formula; system; method; remark; result
6-atom Ti cluster on bare TiN(111), ending in Ti; lowest form found, unreacted with the surface; PBEsol; "the same calculation in r2SCAN+rVV10 missed its lab check; a larger cell may hold a lower, longer shape; the slab's magnetism may be an artefact"; "energy gain per atom on clustering of isolated adatoms (positive if clustering is favourable) 0.53 eV; energy per atom above the bulk-metal reference 0.34 eV; E_bind per atom, free-atom reference (positive = stable) 5.48 eV; ΔE of fission into supported clusters of size 4 and 2 0.72 eV; ΔE of fission into supported clusters of size 3 and 3 0.75 eV"
6-atom gold nucleus on α-cristobalite SiO₂(101) bearing 4.9 single (non-geminal) silanols per nm²; lowest form found, unreacted with the surface; rev-vdW-DF2; the same calculation in r2SCAN+rVV10 missed its lab check; "energy gain per atom on clustering of isolated adatoms (positive if clustering is favourable) 1.79 eV; E_detach (one atom to an isolated adatom) 2.85 eV; energy per atom above the bulk-metal reference 1.22 eV; E_bind per atom, free-atom reference (positive = stable) 2.15 eV; ΔE of fission into supported clusters of size 4 and 2 1.70 eV; ΔE of fission into supported clusters of size 3 and 3 3.26 eV"
3-atom Ir nanocluster on the Si(100)-(2×1) surface whose dimer atoms are each terminated by one Cl; lowest form found, including any reaction with the surface; r²SCAN+rVV10; "this method missed its lab check; an atom lies within the surface; may include a change of the surface itself; includes the cost of raising sunken adatoms to the surface; it reacts with the surface, and a lower structure may well be missing"; energy gain per atom on clustering of isolated adatoms (positive if clustering is favourable) 0.49 eV
a 2-atom Ag cluster on Ag(111); lowest form found, unreacted with the surface; PBEsol; the same calculation in r2SCAN+rVV10 missed its lab check; "energy gain per atom on clustering of isolated adatoms (positive if clustering is favourable) 0.08 eV; E_detach (one atom to an isolated adatom) 0.16 eV; energy per atom above the bulk-metal reference 0.67 eV; E_bind per atom, free-atom reference (positive = stable) 2.42 eV"
a 2-atom Mg cluster on monolayer WSe2; lowest form found, unreacted with the surface; rev-vdW-DF2; the same calculation in r2SCAN+rVV10 missed its lab check; "energy gain per atom on clustering of isolated adatoms (positive if clustering is favourable) 0.11 eV; E_detach (one atom to an isolated adatom) 0.22 eV; energy per atom above the bulk-metal reference 1.00 eV; E_bind per atom, free-atom reference (positive = stable) 0.37 eV"
a 2-atom Cu cluster on Si0.5Ge0.5(100)-(2×1), with one H on each dimer atom; lowest form found, unreacted with the surface; rev-vdW-DF2; "the same calculation in r2SCAN+rVV10 missed its lab check; an atom lies within the surface; includes the cost of raising sunken adatoms to the surface; rests on an intact structure that is metastable against reacting with the surface"; "energy gain per atom on clustering of isolated adatoms (positive if clustering is favourable) 0.44 eV; E_detach (one atom to an isolated adatom) 0.88 eV"
6-atom indium cluster supported on hydroxylated α-Al₂O₃(0001) bearing 15.3 bridging OH per square nanometre; lowest form found, unreacted with the surface; rev-vdW-DF2; the same calculation in r2SCAN+rVV10 missed its lab check; "energy gain per atom on clustering of isolated adatoms (positive if clustering is favourable) 0.85 eV; E_detach (one atom to an isolated adatom) 1.38 eV; E_bind per atom, free-atom reference (positive = stable) 1.73 eV; ΔE of fission into supported clusters of size 4 and 2 1.58 eV; ΔE of fission into supported clusters of size 3 and 3 2.14 eV"
cluster of 6 Ir atoms on a MoSe₂ monolayer; lowest form found, unreacted with the surface; r²SCAN+rVV10; "this method missed its lab check; rests on an intact structure that is metastable against reacting with the surface"; "energy gain per atom on clustering of isolated adatoms (positive if clustering is favourable) 1.81 eV; E_detach (one atom to an isolated adatom) 2.60 eV; ΔE of fission into supported clusters of size 4 and 2 4.52 eV"
a 2-atom Mo cluster on monolayer MoS2; lowest form found, unreacted with the surface; HSE06+D3(BJ)//r²SCAN+rVV10; "the same calculation in r2SCAN+rVV10 missed its lab check; rests on an intact structure that is metastable against reacting with the surface"; "energy gain per atom on clustering of isolated adatoms (positive if clustering is favourable) 0.70 eV; E_detach (one atom to an isolated adatom) 1.41 eV; E_bind per atom, free-atom reference (positive = stable) 2.17 eV"
Nb_4/h-BN monolayer; lowest form found, unreacted with the surface; r²SCAN+rVV10; this method missed its lab check; "energy gain per atom on clustering of isolated adatoms (positive if clustering is favourable) 2.65 eV; E_detach (one atom to an isolated adatom) 3.03 eV; energy per atom above the bulk-metal reference 3.18 eV; E_bind per atom, free-atom reference (positive = stable) 3.58 eV; ΔE of fission into supported clusters of size 2 and 2 4.41 eV"
adsorbed copper cluster of 5 atoms on clean monoclinic HfO₂(1̄11); lowest form found, unreacted with the surface; rev-vdW-DF2; the same calculation in r2SCAN+rVV10 missed its lab check; "energy gain per atom on clustering of isolated adatoms (positive if clustering is favourable) 1.11 eV; E_detach (one atom to an isolated adatom) 1.30 eV; energy per atom above the bulk-metal reference 1.22 eV; E_bind per atom, free-atom reference (positive = stable) 2.38 eV; ΔE of fission into supported clusters of size 3 and 2 1.20 eV"
a 6-atom Ta cluster on Ir(111); lowest form found, unreacted with the surface; r²SCAN+rVV10; "this method missed its lab check; a larger cell may hold a lower, longer shape; the program warned about an electronic state"; "energy gain per atom on clustering of isolated adatoms (positive if clustering is favourable) -0.27 eV; E_detach (one atom to an isolated adatom) -0.12 eV; energy per atom above the bulk-metal reference 0.24 eV; E_bind per atom, free-atom reference (positive = stable) 8.06 eV; ΔE of fission into supported clusters of size 3 and 3 0.42 eV"
a 5-atom Mo cluster on bare WC(0001), ending in W; lowest form found, unreacted with the surface; RPBE; the same calculation in r2SCAN+rVV10 missed its lab check; "energy gain per atom on clustering of isolated adatoms (positive if clustering is favourable) 0.41 eV; E_detach (one atom to an isolated adatom) 0.29 eV; energy per atom above the bulk-metal reference 0.87 eV; E_bind per atom, free-atom reference (positive = stable) 4.78 eV; ΔE of fission into supported clusters of size 3 and 2 1.05 eV"
a 5-atom Au cluster on bare GaN(10-10); lowest form found, unreacted with the surface; r²SCAN+rVV10; "this method missed its lab check; a larger cell may hold a lower, longer shape"; "energy gain per atom on clustering of isolated adatoms (positive if clustering is favourable) 0.78 eV; E_detach (one atom to an isolated adatom) 0.96 eV; energy per atom above the bulk-metal reference 0.74 eV; E_bind per atom, free-atom reference (positive = stable) 3.08 eV; ΔE of fission into supported clusters of size 3 and 2 0.81 eV"
rhodium cluster containing 2 atoms, supported on copper(111); lowest form found, unreacted with the surface; r²SCAN+rVV10; this method missed its lab check; "energy gain per atom on clustering of isolated adatoms (positive if clustering is favourable) 0.56 eV; E_detach (one atom to an isolated adatom) 1.11 eV; energy per atom above the bulk-metal reference 1.76 eV; E_bind per atom, free-atom reference (positive = stable) 4.02 eV"
Rh_4 adsorbed on the (2×2) O(hcp)/Ru(0001) surface at 0.25 ML O coverage; lowest form found, unreacted with the surface; PBEsol; "the same calculation in r2SCAN+rVV10 missed its lab check; a larger cell may hold a lower, longer shape; rests on an intact structure that is metastable against reacting with the surface"; "energy gain per atom on clustering of isolated adatoms (positive if clustering is favourable) 0.58 eV; E_detach (one atom to an isolated adatom) 0.72 eV; energy per atom above the bulk-metal reference 1.23 eV; E_bind per atom, free-atom reference (positive = stable) 5.45 eV; ΔE of fission into supported clusters of size 2 and 2 0.96 eV"
Mn4 cluster adsorbed on the bare (100) surface of distorted cubic TaN; lowest form found, unreacted with the surface; RPBE; "the same calculation in r2SCAN+rVV10 missed its lab check; rests on an intact structure that is metastable against reacting with the surface; a soft, vacancy-free slab, unlike the real crystal"; "energy gain per atom on clustering of isolated adatoms (positive if clustering is favourable) 0.56 eV; E_detach (one atom to an isolated adatom) 0.77 eV; E_bind per atom, free-atom reference (positive = stable) 2.16 eV; ΔE of fission into supported clusters of size 2 and 2 0.73 eV"
aluminum cluster containing 6 atoms, supported on tungsten(110); lowest form found, unreacted with the surface; PBEsol; the same calculation in r2SCAN+rVV10 missed its lab check; "energy gain per atom on clustering of isolated adatoms (positive if clustering is favourable) 0.37 eV; E_detach (one atom to an isolated adatom) 0.47 eV; energy per atom above the bulk-metal reference -0.80 eV; E_bind per atom, free-atom reference (positive = stable) 4.61 eV; ΔE of fission into supported clusters of size 4 and 2 0.49 eV; ΔE of fission into supported clusters of size 3 and 3 0.64 eV"
Ta_2/β-Mo₂N(001) (bare surface); lowest form found, unreacted with the surface; r²SCAN+rVV10; "this method missed its lab check; rests on an intact structure that is metastable against reacting with the surface; the slab's magnetism may be an artefact"; "energy gain per atom on clustering of isolated adatoms (positive if clustering is favourable) 0.30 eV; E_detach (one atom to an isolated adatom) 0.59 eV; energy per atom above the bulk-metal reference 1.73 eV; E_bind per atom, free-atom reference (positive = stable) 6.58 eV"
antimony cluster containing 2 atoms, supported on titanium(0001); lowest form found, unreacted with the surface; r²SCAN+rVV10; "this method missed its lab check; the slab's magnetism may be an artefact; a cluster fell apart in this method"; "energy gain per atom on clustering of isolated adatoms (positive if clustering is favourable) -0.08 eV; E_detach (one atom to an isolated adatom) -0.16 eV; E_bind per atom, free-atom reference (positive = stable) 4.46 eV"
a 6-atom Ru cluster on bare monoclinic ZrO2(-111); lowest form found, unreacted with the surface; rev-vdW-DF2; "the same calculation in r2SCAN+rVV10 missed its lab check; rests on an intact structure that is metastable against reacting with the surface"; "energy gain per atom on clustering of isolated adatoms (positive if clustering is favourable) 1.75 eV; E_detach (one atom to an isolated adatom) 2.51 eV"
platinum cluster containing 2 atoms, supported on molybdenum(110); lowest form found, unreacted with the surface; r²SCAN+rVV10; this method missed its lab check; "energy gain per atom on clustering of isolated adatoms (positive if clustering is favourable) 0.03 eV; E_detach (one atom to an isolated adatom) 0.07 eV; energy per atom above the bulk-metal reference -0.59 eV; E_bind per atom, free-atom reference (positive = stable) 6.70 eV"